DFT results

r2SCAN+rVV10 predicts that the reaction Hf-O + H2O → Hf-OH + H-O of one molecule with one Hf-O bond in amorphous HfO2 network (for one representative 2.48 Å Hf–O bond, attacked Hf coordinated by 7 O, leaving O by 3 Hf, at 96° and 138° to the breaking bond) (remark: not checked against measurements; a learned potential made the glass; other bonds change too; the search is unsure in glasses with a metal; includes a lasting rearrangement of the glass) has an energy of the molecule beside the bond before it reacts (relative to the free gas and the empty glass) of 2.72 eV.

LAK + Boltzmann transport with a constant relaxation time predicts that Ag2La (Imma, #74) (relaxed using the r2SCAN functional, a the shortest axis and c the longest) (remark: the same calculation in r2SCAN missed its lab check on Hall coefficients for a constant mean free path; a component's sign depends on the scattering that is assumed) has an ordinary weak-field Hall coefficient at 295 K (negative if electron-like) (field along a) of -3.00 ×10⁻¹⁰ m³/C, an ordinary weak-field Hall coefficient at 295 K (negative if electron-like) (field along b) of 0.293 ×10⁻¹⁰ m³/C, an ordinary weak-field Hall coefficient at 295 K (negative if electron-like) (field along c) of 0.272 ×10⁻¹⁰ m³/C and an ordinary weak-field Hall coefficient at 295 K (negative if electron-like) (averaged over directions) of -0.810 ×10⁻¹⁰ m³/C.

LAK on r2SCAN geometries predicts that GaAs:Be (F-43m, N_Be = 3.4×10²⁰ cm⁻³, 1.56% of Ga sites) (without spin-orbit coupling, periodic arrangement of neutral dopant atoms, undoped bulk r2SCAN cell dimensions) (remark: the same calculation in HSE06 missed its lab check) has a calculated change in the band gap on doping (between the host-like band edges) of 0.002 eV.

r²SCAN gives an O atom (bonded to 3 In; 3.61 Å from the defect) at an O vacancy (charge +2; the missing O was bonded to 2 In and 1 Ga; nearest metals Ga at 2.4 Å, In at 2.5 Å, In at 2.5 Å, Ga at 3.0 Å and Zn at 3.1 Å) in amorphous InGaZnO4 (remark: not checked against measurements; a learned potential made the glass; without the cell's charged background, about 0.2 eV higher per unit of positive charge; with the core hole its sign may differ) an initial-state O 1s binding-energy shift (relative to its element's mean in the defect-free film) of 0.25 eV and an initial-state O 1s binding-energy shift (relative to the same atom without the defect) of 0.11 eV.

r2SCAN+rVV10//rev-vdW-DF2 gives CpTiCl3* + AlCl3* → CpTiCl2* + AlCl4* on the Al-terminated Al3Ti(110) surface (remark: this method puts whole depositions too far uphill; may include the slab's own magnetism) a reaction energy (each species adsorbed separately) of -0.51 eV.

r²SCAN gives Si substituting for Y neighboring interstitial O (Si_Y–O_i) in cubic Y2O3 (net charge -1, at the Y lattice position having 6 O atoms 2.25 to 2.33 Å away) (remark: such values missed their lab check, which had only other elements) an initial-state Y 3d binding-energy shift from the perfect crystal (one atom 3.0 Å from the defect's centre) of -0.03 eV, an initial-state Y 3d binding-energy shift from the perfect crystal (one atom 3.1 Å from the defect's centre, the lower in value of 2 sorts there) of -0.03 eV, an initial-state Y 3d binding-energy shift from the perfect crystal (one atom 3.1 Å from the defect's centre, the higher in value of 2 sorts there) of 0.13 eV, an initial-state Y 3d binding-energy shift from the perfect crystal (one atom 3.7 Å from the defect's centre) of -0.17 eV, an initial-state Y 3d binding-energy shift from the perfect crystal (one atom 3.8 Å from the defect's centre) of -0.05 eV and an initial-state Y 3d binding-energy shift from the perfect crystal (one atom 4.5 Å from the defect's centre) of -0.62 eV.

HSE06 (relaxed in HSE06) gives the fluorine-on-oxygen substitutional defect in amorphous indium-gallium-zinc oxide (In:Ga:Zn molar ratio of 3:1:2) (O site whose first shell was In at 2.10, 2.18, 2.21 and 2.27 Å, electron chemical potential at the CBM, atomic chemical potentials set by ½F2 and ½O2) (remark: a learned potential made the glass; not checked against measurements; one site in one model; includes a lasting rearrangement of the glass) a formation energy (charge -1) of 1.39 eV.

PBEsol on r2SCAN geometries gives Co migration by the interstitial mechanism in TiSi2 (Fddd) (axes a < b < c) (remark: not checked against measurements) a migration barrier (in all three dimensions) of 2.02 eV and a solution energy at the highest saddle (against bulk Co) of 2.72 eV.

GGA-PBEsol gives a 5-atom Cu cluster on bare RuAl(110) (lowest heaped or upright form) a shortest Cu-Cu distance within the cluster of 2.38 Å, a shortest distance to a surface Al atom of 2.42 Å, a net Bader charge on the cluster of -0.78 e, a net Hirshfeld spin moment on the cluster of 0.0 μB and an adhesion energy against the free cluster frozen in this shape (positive if bound) of 9.72 eV.

r²SCAN gives the asymmetric 35.4° grain boundary (1 -4 1)/(-11 -4 5) (Σ27) in fluorite AuAl2 an excess volume per area of 0.17 Å, a shortest Al-Al distance of 2.57 Å, a shortest Al-Au distance of 2.45 Å and a shortest Au-Au distance of 2.77 Å.

r2SCAN+rVV10 gives Al substituting for Mo (Al_Mo) in 3R-MoS2 (remark: this charge state isn't settled) a distance from the Al atom to its nearest neighbour, S (charge 0) of 2.40 Å and a displacement of the Al atom from the lattice site (charge 0) of 0.01 Å.

HSE06 on r2SCAN geometries gives an In atom (bonded to 4 O; to 5 O without the defect; 3.05 Å from the defect) at interstitial H (charge -1; as a hydroxyl; nearest metals Ga at 2.4 Å, In at 2.5 Å, Ga at 2.6 Å, In at 2.6 Å and In at 2.7 Å) in In-Ga-O in the amorphous phase (In:Ga at. ratio 2:1) (remark: such values missed their lab check, which had only other elements; a learned potential made the glass; metals trap two of the electrons, and in HSE06 such forms are almost never as stable as charge +1) a quadrupole coupling C_Q of ¹¹⁵In of -194 MHz.

r2SCAN-D4//ωB97X-D3(BJ) predicts that the encounter complex of AlH(CH3)2 and SiCl2 preceding the gas-phase insertion that yields AlH(SiCl2CH3)(CH3) (singlet state) (remark: not checked against measurements) has an enthalpy at 298 K relative to the separated reactants of -137.7 kJ/mol.

r2SCAN+rVV10 gives the band of the Ge-H stretch of GeH2 bonded to two Si (the higher in wavenumber of 2 such; one mode per cell) at the reacting site before the step H* + H* → H2(g) (with both atoms from the first of two neighbouring top atoms that aren't dimerised (SiH-H and GeH-H); each site atom also has an outer H) on Si(001)(2×1)-H (2.4 nm² per periodic cell) a harmonic wavenumber of 2122 cm-1, an anharmonic wavenumber (Morse estimate) of 2044 cm-1 and a harmonic wavenumber with D in place of H of 1512 cm-1.

transition-state theory on RPBE with r2SCAN+rVV10's prefactor gives an isolated Ru adatom on Ta(110) whose top layer contains Au at a fraction of 1/4 (remark: not checked against measurements; the added element's arrangement is assumed) a rate per path of hopping in the easiest direction (25 °C) of 5.7e-09 s⁻¹, a rate per path of hopping in the easiest direction (100 °C) of 8e-05 s⁻¹, a rate per path of hopping in the easiest direction (250 °C) of 4.3 s⁻¹ and a rate per path of hopping in the easiest direction (400 °C) of 1800 s⁻¹.

PBE0-D3(BJ)//ωB97X-D3(BJ) predicts that the product complex of the gas-phase protolysis Ru(EtCp)(dmpd) + HCl → Ru(EtCp)Cl + Hdmpd (singlet; Hdmpd: 2,4-dimethyl-1,3-pentadiene, dmpd: 2,4-dimethylpentadienyl) (remark: not checked against measurements) has an enthalpy at 298 K relative to the separated reactants of -62.4 kJ/mol.